formula  symmetry  functional  result
Ho5Au2Bi  I4/mcm  r²SCAN  average Bader volume per Ho atom 20.0 Å³; average Bader volume per Au atom 33.5 Å³; average Bader volume per Bi atom 42.4 Å³
Sc2ZrRu3Si3  Amm2  r²SCAN  average Bader volume per Sc atom 10.0 Å³; average Bader volume per Zr atom 12.9 Å³; average Bader volume per Ru atom 19.4 Å³; average Bader volume per Si atom 16.3 Å³
Ca3ZnSn2  Pnma  r²SCAN  average Bader volume per Ca atom 16.6 Å³; average Bader volume per Zn atom 25.3 Å³; average Bader volume per Sn atom 49.7 Å³
Nb5S2  C2/c  r²SCAN  average Bader volume per Nb atom 16.3 Å³; average Bader volume per S atom 16.7 Å³
Ti2NiIr2AgAl2  P-4m2  r²SCAN  average Bader volume per Ti atom 9.2 Å³; average Bader volume per Ni atom 14.5 Å³; average Bader volume per Ir atom 26.1 Å³; average Bader volume per Ag atom 17.5 Å³; average Bader volume per Al atom 6.3 Å³
Sr2GdO4  Pbam  r²SCAN  average Bader volume per Sr atom 16.9 Å³; average Bader volume per Gd atom 14.4 Å³; average Bader volume per O atom 16.1 Å³
Ru4Al3Si  R-3m  r²SCAN  average Bader volume per Ru atom 19.8 Å³; average Bader volume per Al atom 4.7 Å³; average Bader volume per Si atom 10.5 Å³
K8I3Cl4  C2/m  r2SCAN+rVV10  average Bader volume per K atom 24.2 Å³; average Bader volume per I atom 59.6 Å³; average Bader volume per Cl atom 44.4 Å³
Fr2Pb(NO3)2Cl2  I4_1/amd  r²SCAN  average Bader volume per Fr atom 41.4 Å³; average Bader volume per Pb atom 22.3 Å³; average Bader volume per N atom 5.5 Å³; average Bader volume per Cl atom 32.7 Å³; average Bader volume per O atom 15.8 Å³
Ni8Ga2P  Immm  r²SCAN  average Bader volume per Ni atom 11.1 Å³; average Bader volume per Ga atom 11.3 Å³; average Bader volume per P atom 12.2 Å³
SrTeS3  Pnma  r2SCAN+rVV10  average Bader volume per Sr atom 20.2 Å³; average Bader volume per Te atom 21.9 Å³; average Bader volume per S atom 29.9 Å³
Pr5Sn4  Pnma  r²SCAN  average Bader volume per Pr atom 24.7 Å³; average Bader volume per Sn atom 41.3 Å³
Ta5Ga4  P6_3/mcm  r²SCAN  average Bader volume per Ta atom 16.1 Å³; average Bader volume per Ga atom 16.5 Å³
Cs2PaCl6  Fm-3m  r2SCAN+rVV10  average Bader volume per Cs atom 37.8 Å³; average Bader volume per Pa atom 19.1 Å³; average Bader volume per Cl atom 33.1 Å³
Y3ZnTe2  Immm  r2SCAN+rVV10  average Bader volume per Y atom 17.6 Å³; average Bader volume per Zn atom 34.7 Å³; average Bader volume per Te atom 39.5 Å³
SrIn  I4/mmm  r²SCAN  average Bader volume per Sr atom 22.3 Å³; average Bader volume per In atom 43.7 Å³
CaRhB4  Cmmm  r²SCAN  average Bader volume per Ca atom 10.8 Å³; average Bader volume per Rh atom 14.6 Å³; average Bader volume per B atom 8.8 Å³
Li2SeCl6  R-3  r2SCAN+rVV10  average Bader volume per Li atom 3.5 Å³; average Bader volume per Se atom 13.4 Å³; average Bader volume per Cl atom 28.9 Å³
Sr4RhAg2  C2/m  r²SCAN  average Bader volume per Sr atom 26.3 Å³; average Bader volume per Rh atom 51.1 Å³; average Bader volume per Ag atom 39.8 Å³
CaPd2AsP  I4/mmm  r²SCAN  average Bader volume per Ca atom 13.5 Å³; average Bader volume per Pd atom 19.2 Å³; average Bader volume per As atom 19.7 Å³; average Bader volume per P atom 18.5 Å³
BaCrCoP2  I-4m2  r²SCAN  average Bader volume per Ba atom 25.6 Å³; average Bader volume per Cr atom 11.2 Å³; average Bader volume per Co atom 12.9 Å³; average Bader volume per P atom 23.3 Å³
Th2AmO6  P-3m1  r²SCAN  average Bader volume per Th atom 17.0 Å³; average Bader volume per Am atom 15.3 Å³; average Bader volume per O atom 13.0 Å³
UNi5  F-43m  r²SCAN  average Bader volume per U atom 17.5 Å³; average Bader volume per Ni atom 11.6 Å³
AcAu3Sc4O12  Im-3  r²SCAN  average Bader volume per Au atom 16.4 Å³; average Bader volume per Sc atom 8.3 Å³; average Bader volume per Ac atom 18.9 Å³; average Bader volume per O atom 12.0 Å³
Nb12NiGa3  Pmmm  r²SCAN  average Bader volume per Nb atom 16.9 Å³; average Bader volume per Ni atom 16.3 Å³; average Bader volume per Ga atom 17.6 Å³
CrTa3(PO4)6  R3  r2SCAN+U  average Bader volume per Cr atom 7.5 Å³; average Bader volume per Ta atom 8.9 Å³; average Bader volume per P atom 2.8 Å³; average Bader volume per O atom 16.2 Å³
NbCoRhGa  F-43m  r²SCAN  average Bader volume per Nb atom 13.1 Å³; average Bader volume per Co atom 12.7 Å³; average Bader volume per Rh atom 18.0 Å³; average Bader volume per Ga atom 13.0 Å³
Ba12RhAu5  C2/m  r2SCAN+rVV10  average Bader volume per Ba atom 47.6 Å³; average Bader volume per Rh atom 42.4 Å³; average Bader volume per Au atom 47.9 Å³
YScPt2Sb2  Pm  r²SCAN  average Bader volume per Y atom 15.1 Å³; average Bader volume per Sc atom 11.4 Å³; average Bader volume per Pt atom 26.8 Å³; average Bader volume per Sb atom 27.7 Å³
BiGa2Se4  P4/nnc  r2SCAN+rVV10  average Bader volume per Bi atom 29.4 Å³; average Bader volume per Ga atom 13.8 Å³; average Bader volume per Se atom 32.3 Å³
ZrAu3Zn2  P-3m1  r²SCAN  average Bader volume per Zr atom 13.3 Å³; average Bader volume per Au atom 21.7 Å³; average Bader volume per Zn atom 12.4 Å³
C10H12Br10S8  P-1  r2SCAN+rVV10  average Bader volume per C atom 10.5 Å³; average Bader volume per H atom 6.5 Å³; average Bader volume per S atom 23.7 Å³; average Bader volume per Br atom 34.0 Å³